| Crystal | Symmetry | System | Method | Remark | Result |
|---|---|---|---|---|---|
| cubic cesium silver antimony bromide | - | - | PBEsol | - | calculated smallest direct gap 1.841 eV |
| Pb2SnTiO6 | P4mm | - | MACE-MPA-0 (machine-learned potential) | - | mean atomic volume 13.6 A^3/atom |
| monoclinic Cu$_2$InAlO$_4$ | #10 | - | revPBE | doubtful: it includes the strain energy of another functional's geometry | heat of formation -1.36 eV per atom |
| orthorhombic B$_2$NAs | #38 | - | GFN1-xTB (tight binding) | doubtful: it relaxed to a cell whose proportions differ from the given one's by over 8% | mean atomic volume 11.6 A^3/atom |
| goethite (HFeO2) | Pnma | +0.5% uniaxial strain along [100] | MACE-MPA-0 (machine-learned potential) | - | energy relative to the unstrained structure 0.126 meV per atom; applied uniaxial stress (σ > 0 for tension) 0.883 GPa |
| orthorhombic GdEu$_2$VC$_7$ | #63 | - | PBE+U | - | mean atomic volume 14.1 A^3/atom |
| orthorhombic Sr$_2$CaF$_6$ | #71 | +2.4% biaxial strain in the (001) plane | PET-MAD-S 1.6 (machine-learned potential) | - | mean atomic volume 15.7 A^3/atom |
| tetragonal TlKMnF$_4$ | #107 | - | r2SCAN | - | calculated bandgap 1.71 eV |